Computed values

compound, symmetry, case, functional, remark, result
SnAl₂ZnP₄, "I4̄2m, no. 121", -, r²SCAN, -, volume 21.5 Å³ per atom
TlSrLiCl₆, "P312, no. 149", -, MACE-MPA-0 (machine-learned potential), -, formation energy -1.60 eV per atom
PtMgLaGe₂, "I4̄m2, no. 119", -, PET-OMat-S (machine-learned potential), -, bulk modulus 90 GPa
cadmium germanium diarsenide (CdGeAs₂), "C2, no. 5", -, PET-MAD-S 1.6 (machine-learned potential), -, highest zone-centre vibration of the computed cell 270.6 cm⁻¹
ZnAgAu₂, "P4/mmm, no. 123", at 12 GPa, MS-B86bl, -, density of states within about 0.2 eV of the Fermi level 0.257 states/eV per atom; mean Fermi velocity 12.17 10⁵ m/s
Ga₅In₃N₈, "P3m1, no. 156", -, r2SCAN+D3(BJ), -, formation energy -0.41 eV per atom
V2SiMoC4, P3m1, -, r²SCAN, without LO-TO splitting, highest zone-center phonon frequency 739 cm⁻¹
Ga₂In₂SbAs₃, "Cm, no. 8", -, PBEsol, -, transverse speed of sound in a polycrystal 2.338 km/s; elastic Debye temperature 259.1 K
Zn₂Ni₃CoSc₆, "I4mm, no. 107", -0.8% biaxial strain in the (001) plane, r²SCAN, -, strain normal to the (001) plane 0.690 %
ZnPtCa₂, "Amm2, no. 38", -, r²SCAN, -, "density of states within about 0.2 eV of the Fermi level 0.526 states/eV per atom; mean Fermi velocity 4.805 10⁵ m/s; Drude plasma energy (mean over directions) 4.312 eV; resistivity times mean free path, ρλ (mean over directions) 16.46 10⁻¹⁶ Ω m²"
SnBeLi₂Se₄, "I4̄, no. 82", -, MACE-MPA-0 (machine-learned potential), -, formation energy -0.84 eV per atom
Zn₂BeHgS₄, "R3m, no. 160", -, PBEsol, -, lowest optical phonon at the zone centre (negative if imaginary) 27.85 cm⁻¹
L12-ordered CuAu₃, -, +1.2% shear strain between [110] and [001], HSE06, -, energy relative to the unstrained cell 0.103 meV/atom; shear stress 0.311 GPa
In₂P₂S₂Te₅Se, "P1, no. 1", -0.5% uniaxial strain along [010], PBEsol, doubtful, mean electronic relative permittivity 12.22; long-wavelength refractive index (mean over directions) 3.496
YLaMg, "I4mm, no. 107", -, r2SCAN+SOC, -, volume 31.4 Å³ per atom
Ni₃Nb₂Mg, "P4/mmm, no. 123", -1.6% biaxial strain in the (001) plane, PET-OMAD-S (machine-learned potential), -, volume 13.6 Å³ per atom
Ni₂TaHf₃, "Fmm2, no. 42", -, PBEsol, -, resistivity at 300 K 59.0 μΩ cm
AgPtSc₂, "P4/mmm, no. 123", -, PET-OMat-S (machine-learned potential), -, lowest optical phonon at the zone centre (negative if imaginary) 71.60 cm⁻¹
AgBa₂SbO₆, "I4/m, no. 87", -, HISS, -, theoretical smallest direct gap 2.920 eV
Mg₂Cs₂PSb, "P4mm, no. 99", -, PET-MAD-S 1.6 (machine-learned potential), -, shear modulus (Hill average) 16.25 GPa; Young's modulus (Hill average) 38.62 GPa; elastic constant C11 52.90 GPa; elastic constant C12 3.78 GPa; elastic constant C13 12.81 GPa; elastic constant C33 26.52 GPa
Ba₃As₆N₈O₆, "P3̄, no. 147", -, MGGAC, doubtful, hole mass (harmonic mean over directions) 2.081 m_e
Sc3PdNi2, P4/mmm, -, MACE-MPA-0 (machine-learned potential), -, lowest optical phonon at the zone centre (negative if imaginary) 78.82 cm⁻¹
potassium tin tribromide (KSnBr₃), "R3c, no. 161", -, vdW-DF-cx, -, volume 36.5 Å³ per atom
Al₄PAs₂Sb, "I4̄, no. 82", -, SevenNet-0+D3(BJ) (machine-learned potential), -, volume 23.3 Å³ per atom